Simulation summary

Formula, System, Method, Remark, Result
wurtzite-phase AlN(0001) layer between two copper (110) contacts held at the same potential, "8 cation planes thick, fcc Cu strained to fit the film, abrupt single-domain model, planes counted from the interface that the polarization points away from", r2SCAN+rVV10, not checked against measurements, LDOS at EF (cation plane 7) 0.0061 per eV per cation; LDOS at EF (cation plane 8) 0.029 per eV per cation
short-circuited SrRuO3/BaTiO3/SrRuO3 (001) capacitor with a tetragonal P4mm film and SrO-terminated electrodes, "17 cation planes thick, ending in TiO2, at -3% biaxial strain, cubic perovskite SrRuO3 strained to fit the film, abrupt single-domain model, planes counted from the interface that the polarization points away from", r2SCAN+rVV10, not checked against measurements, LDOS at EF (cation plane 7) 4.1e-08 per eV per cation; LDOS at EF (cation plane 8) 1.1e-09 per eV per cation; LDOS at EF (cation plane 9) 1.2e-07 per eV per cation; LDOS at EF (cation plane 10) 3.3e-09 per eV per cation; LDOS at EF (cation plane 11) 1.7e-06 per eV per cation; LDOS at EF (cation plane 12) 7.5e-08 per eV per cation
shorted metal-ferroelectric-metal structure of Pca2_1 ZrO2(001) with Ir(111) as top and bottom electrodes, "8 cation planes thick, fcc Ir strained to fit the film, abrupt single-domain model, polarization counted from cubic fluorite, planes counted from the interface that the polarization points away from", r2SCAN+rVV10, not checked against measurements; the electrode is strained by up to 6.2%, LDOS at EF (cation plane 7) 0.0051 per eV per cation; LDOS at EF (cation plane 8) 0.068 per eV per cation
"shorted parallel-plate capacitor made of (0001)-oriented WZ Zn0.67Mg0.33O and (111)-oriented, nitrogen-terminated TaN electrodes", "8 cation planes thick, ordered alloy with zigzag chains of the rarer cation, rock-salt TaN strained to fit the film, abrupt single-domain model, planes counted from the interface that the polarization points away from", r2SCAN+rVV10, not checked against measurements; an electrode reconstructed, LDOS at EF (cation plane 7) 0.00075 per eV per cation; LDOS at EF (cation plane 8) 0.0078 per eV per cation